Within r²SCAN+D3(BJ), C4H4N8 (P21/c) is found to have a calculated smallest direct gap of 2.608 eV.

tetragonal ordered Si0.5Ge0.5S2 (I-4, No. 82) (ε_biax = -3% in the (100) plane) was studied in HSE06 hybrid DFT, where its calculated smallest direct gap equals 3.884 eV, its energy relative to the unstrained cell equals 10.13 meV/atom and its mean in-plane stress, positive in tension equals -2.313 GPa.

Within WC, rhombohedral In2Ga2Al3As7 (R3m, No. 160) is found to have a calculated smallest direct gap of 0.284 eV.

Within r²SCAN+rVV10, triclinic C10H9N3 (P-1, No. 2) (under 0.5 GPa pressure) is found to have a calculated smallest direct gap of 2.840 eV.